{"formula": "(01-12) surface of α-AlF3 at its hexacoordinate site", "case": "reaction Al* + F* + H2O(g) → Al(OH)* + HF(g) at a top Al atom (originally bonded to 6 F), 1.92 nm² surface cell", "xc": "HSE06-D3(BJ)//r2SCAN+rVV10", "remark": "not checked against measurements", "reaction energy of ligand uptake [eV]": 0.06}
{"formula": "β-ZrF4(-111)", "case": "reaction Zr(NH3)* + NH3(g) → Zr(NH3)2* at a top Zr atom (originally bonded to 6 F), 1.80 nm² cell", "xc": "RPBE//r2SCAN+rVV10", "remark": "not checked against measurements; a state may be metastable", "reaction energy of ligand uptake [eV]": -0.26}
{"formula": "bare (111) facet of bixbyite-structured Y2O3", "case": "reaction Y(dmae)2* + Hdmae(g) → Y(dmae)3* + H* (on O) (dmae = 2-dimethylaminoethoxide) at a top Y atom (originally bonded to 5 O), 1.94 nm² surface cell", "xc": "ωB97M-V//r2SCAN+rVV10", "remark": "not checked against measurements; a state may be metastable", "reaction energy of ligand uptake [eV]": -2.14}
{"formula": "α-PdCl2 (110) surface", "case": "reaction PdBr* + Cl* + HBr(g) → PdBr2* + HCl(g) at a top Pd atom (originally bonded to 4 Cl), 1.55 nm² surface cell", "xc": "HSE06-D3(BJ)//r2SCAN+rVV10", "remark": "not checked against measurements", "reaction energy of ligand uptake [eV]": -0.35}
{"formula": "fluorinated rutile SnO2(110) (9.3 F/nm²)", "case": "reaction Sn* + PMe3(g) → Sn(PMe3)* at a top Sn atom (originally bonded to 5 O and 1 F), 1.29 nm² surface cell", "xc": "ωB97M-V//r2SCAN+rVV10", "remark": "not checked against measurements; a state may be metastable; sensitive to the slab's thickness", "reaction energy of ligand uptake [eV]": -0.47}
{"formula": "GaN(0001) with 0.75 ML F (relative to top-layer Ga)", "case": "reaction Ga* + F* + HCOOH(g) → Ga(HCOO)* + HF(g) at a top Ga atom (originally bonded to 3 N and 3 F), 1.40 nm² surface cell", "xc": "r2SCAN+rVV10", "remark": "not checked against measurements; the polar slab has an unscreened field", "reaction energy of ligand uptake [eV]": -1.40}
{"formula": "(111)-oriented BaF2 surface", "case": "reaction Ba(OCH3)* + F* + Si(CH3)3(OCH3)(g) → Ba(OCH3)2* + SiF(CH3)3(g) at a top Ba atom (originally bonded to 7 F), 1.48 nm² surface cell", "xc": "ωB97M-V//r2SCAN+rVV10", "remark": "not checked against measurements", "reaction energy of ligand uptake [eV]": 0.36}
{"formula": "(0001) surface of fluorinated α-Al2O3, 10.2 F atoms/nm²", "case": "reaction Al* + F* + Hacnac(g) → Al(acnac)* + HF(g) (acnac = 4-iminopent-2-en-2-olate) at a top Al atom (originally bonded to 3 F and 3 O), 1.37 nm² supercell with the surface rebuilt", "xc": "RPBE//r2SCAN+rVV10", "remark": "not checked against measurements; the surface has many rebuilt forms, and lower ones may exist", "reaction energy of ligand uptake [eV]": -0.94}
{"formula": "ScF3(100) surface at a six-coordinate site", "case": "reaction Sc(OCH3)2* + F* + Si(CH3)3(OCH3)(g) → Sc(OCH3)3* + SiF(CH3)3(g) at a top Sc atom (originally bonded to 6 F), 1.62 nm² surface cell", "xc": "HSE06-D3(BJ)//r2SCAN+rVV10", "remark": "not checked against measurements", "reaction energy of ligand uptake [eV]": 0.01}
{"formula": "clean rutile TiO2(110) surface", "case": "reaction Ti(dmae)2* + Hdmae(g) → Ti(dmae)3* + H* (on O) (dmae = 2-dimethylaminoethoxide) at a top Ti atom (originally bonded to 5 O), 1.15 nm² surface cell", "xc": "ωB97M-V//r2SCAN+rVV10", "remark": "not checked against measurements; a state may be metastable; crowded by its periodic images; sensitive to the slab's thickness", "reaction energy of ligand uptake [eV]": -1.73}
{"formula": "(100) surface of β-ZrF4", "case": "reaction Zr(OH)2* + F* + H2O(g) → Zr(OH)3* + HF(g) at a top Zr atom (originally bonded to 6 F), 1.54 nm² surface cell", "xc": "HSE06-D3(BJ)//r2SCAN+rVV10", "remark": "not checked against measurements", "reaction energy of ligand uptake [eV]": 0.38}
{"formula": "(110)-oriented CuCl surface", "case": "reaction Cu(py)* + pyridine(g) → Cu(py)2* (py = pyridine) at a top Cu atom (originally bonded to 3 Cl), 1.60 nm² surface cell", "xc": "RPBE//r2SCAN+rVV10", "remark": "not checked against measurements; the whole slab distorted, so it may not be the real surface", "reaction energy of ligand uptake [eV]": 0.01}